{"formula": "B1 Rh2", "sg": "No. 62", "case": "DFT-r2SCAN optimised structure, b0 < a0 < c0", "xc": "r²SCAN + SOC + Boltzmann transport with a constant mean free path", "remark": "the same calculation in r2SCAN missed its lab check", "apparent Hall density at T = 295 K based on the magnitude of the average RH [×10²² cm⁻³]": 8.80, "Hall mobility per nm of mean free path at 295 K [cm2/V·s]": 0.539}
{"formula": "beryllium-doped HfO₂ in the polar Pca2_1 phase, Be on 3.12% of cation sites with compensating V_O on 1.56% of O sites", "case": "(001) epitaxial film, -2% biaxial strain, alloy modeled by one Hf₃₁BeO₆₃ SQS", "xc": "r²SCAN+rVV10", "average Z*_Born(Be) [e]": 2.02, "average Z*_Born(Hf) [e]": 5.19, "average Z*_Born(O) [e]": -2.59}
{"formula": "N4 Si3", "sg": "No. 176", "case": "β-Si₃N₄ type, under purely uniaxial compressive stress along [101̄0]", "xc": "DFT-r2SCAN", "small-strain Young's modulus [GPa]": 345}
{"formula": "MgIn", "sg": "P4/mmm", "case": "(111) top surface, current along [1-10], single crystal with fully diffuse surfaces", "xc": "r²SCAN + a Boltzmann size-effect model", "remark": "not checked against measurements; its bulk resistivity comes from a calculation that missed its lab check", "resistivity of a 5 nm wide square wire at 295 K [μΩ cm]": 25.6, "resistivity of a 10 nm wide square wire at 295 K [μΩ cm]": 15.0, "resistivity of a 20 nm wide square wire at 295 K [μΩ cm]": 9.75}
{"formula": "heavily doped SiGe (F-43m) with 1.56% substitution of Si by C ([C] = 3.7×10²⁰ cm⁻³)", "case": "ordered alloy, periodically repeated neutral dopants, lattice constants fixed at the undoped r2SCAN values, no SOC", "xc": "TASK on r²SCAN geometries", "remark": "not checked against measurements", "dopant scattering strength for electrons 0.04 eV from the band edge at scattering vector 0.57 Å⁻¹, as rms matrix element times cell volume [eV Å³]": 8}
{"formula": "bare Ru(0001)", "case": "reaction Hf(NMe2)4 → Hf(NMe2)3* + NMe2* (Hf(NMe2)4 = tetrakis(dimethylamido)hafnium) at a full inhibitor layer of 1-hexyne (bound by BuCCH → C6H9* + ½ H2; 6.3 per nm²), 1.57 nm² cell, gas at 10 Pa", "xc": "transition-state theory on r²SCAN+rVV10", "remark": "not checked against measurements; a structure isn't fully relaxed; a surface atom is drawn up, over an unknown barrier; from a constrained structure, not a true saddle; with estimated vibrations", "log10 of the forward prefactor in s⁻¹ at 250 °C, with the adsorbed state as the initial state": 8.6, "base-10 logarithm of the unimolecular rate constant from the adsorbed state in s⁻¹ at 250 °C": -71.4}
{"formula": "amorphous In-Ga-O with In:Ga = 1:1", "case": "O atom (bonded to 3 In and 1 Ga at 1.93 to 2.55 Å), quenched, defect-free, sample ID 1", "xc": "r²SCAN with semicore states", "remark": "such values missed their lab check; a learned potential made the glass", "¹⁷O quadrupolar coupling constant C_Q [MHz]": 2.65}
{"formula": "[Hf(OH)₄(H₂O)₂](aq) + H₄SiO₄(aq) = [Hf(H₃SiO₄)(OH)₃(H₂O)₂](aq) + H₂O", "case": "ligand, in any protonation state: silicate", "xc": "ωB97M-V/SMD//B3LYP-D4 with no outer waters", "remark": "not checked against measurements, and ωB97M-V/SMD's mean absolute error on binding constants is 8.1 log units", "common logarithm of the reaction equilibrium constant at 25 °C": 4.2, "standard Gibbs energy of reaction (ΔrG°) at 25 °C [kJ mol⁻¹]": -23.9}
{"formula": "H-terminated Si₀.₅Ge₀.₅(100)-(2×1) surface with one H per dimer atom", "case": "etch step (*Ge)2Ge(OH)2 + H2O(g) + H2O(g) → (*Ge)Ge(OH)3 + *GeH + H2O(g) (H2O breaking the Ge-Ge back bond, with a second H2O as the proton's relay; once the site has reacted with 1 H2O), A = 1.22 nm² per surface cell", "xc": "r²SCAN+rVV10", "remark": "not checked against measurements; one random arrangement of the alloy", "initial-state coadsorption energy E_coads for both molecules (negative values indicate binding) [eV]": -1.07, "energy of reaction between the separated reactants and the separated products [eV]": 0.28, "overall reaction energy at the most favorable site found, separated reactants to separated products [eV]": 0.15, "final-state energy before desorption, relative to the separated reactants [eV]": -0.25, "energy change on desorption of the gaseous product [eV]": 0.54}
{"formula": "a-InGaZnO₄ (cooling rate 270 K/ps)", "case": "Ga atom (bonded to 5 O; 2.41 Å from the defect) at interstitial H (charge -1; as a hydroxyl; nearest metals Zn at 2.4 Å, Ga at 2.4 Å, Ga at 2.8 Å, Ga at 3.4 Å and Ga at 3.6 Å)", "xc": "HSE06 on r²SCAN geometries", "remark": "such values missed their lab check; a learned potential made the glass; metals trap two of the electrons, and in HSE06 such forms are almost never as stable as charge +1; includes a lasting rearrangement of the glass", "nuclear quadrupole coupling constant C_Q of ⁷¹Ga [MHz]": 20.3}
{"formula": "bare Pt(111)", "case": "reaction Mo(CO)6 → Mo(CO)5* + CO*, 1.07 nm² cell, gas at 10 Pa", "xc": "transition-state theory on r²SCAN+rVV10", "remark": "this method missed its lab check on sticking probabilities; a lower, reacted state exists; its electronic state is in doubt", "log10 of the net turnover frequency in s⁻¹ at 150 °C, neglecting competing reactions": 4.2, "log10 of the net turnover frequency in s⁻¹ at 250 °C, neglecting competing reactions": 4.2, "log10 of the net turnover frequency in s⁻¹ at 350 °C, neglecting competing reactions": 4.1, "log10 of the net turnover frequency in s⁻¹ at 450 °C, neglecting competing reactions": 4.1}
{"formula": "Ni3 Si1", "sg": "No. 221", "case": "Cᵢ diffusion", "xc": "PBEsol on rescaled r²SCAN geometries", "remark": "not checked against measurements", "Em (3D diffusion, without ZPE) [eV]": 2.19, "3D diffusion barrier with r2SCAN zero-point correction [eV]": 2.13}